crystal  system  method  result
intermediate in the aqueous cleavage of the Sn-O bond of Sn(OH)3-OGa(OH)2(H2O) (a cluster model of an oxide of In, Ga, Zn or Sn, such as IGZO or ITO) by HF  3 further explicit waters, etchant at 1 mol/L, a path on which the metal first binds the new group; at this point: with the bond whole and a new group other than water on the metal  B3LYP-D4/C-PCM  tin–oxygen separation along the bond to the leaving group 2.154 Å; length of the new Sn-F bond 2.019 Å; angle between the newly formed bond and the leaving-group bond 172 deg
first intermediate in the aqueous cleavage of the Sn-O bond of Sn(OH)3-OGa(OH)2(H2O) (a cluster model of an oxide of In, Ga, Zn or Sn, such as IGZO or ITO) by H3PO4  3 further explicit waters, etchant at 1 mol/L, a path on which the metal first binds the new group; at this point: with the bond whole and a new group other than water on the metal  B3LYP-D4/C-PCM  tin–oxygen separation along the bond to the leaving group 2.107 Å
gaseous Sn(dmap)2  dmap: 1-dimethylamino-2-propoxo  PBE0-D3(BJ)  Sn-O bond length (central atom to ligand) 2.058 Å; Sn-N bond length (central atom to ligand) 2.493 Å; IAO atomic charge at the Sn center 0.79 e; central-atom Sn charge from Bader charge analysis 1.29 e
Sn(OH)3-OSn(OH)3 cluster model of SnO2 at the third transition state of tin–oxygen bond scission by HF2⁻ in water  3 further explicit waters, etchant at 1 mol/L, a path on which the metal first binds the new group; at this point: Sn-O breaks  B3LYP-D4/C-PCM  tin–oxygen separation along the bond to the leaving group 3.095 Å; abs(ν_imag) 103 1/cm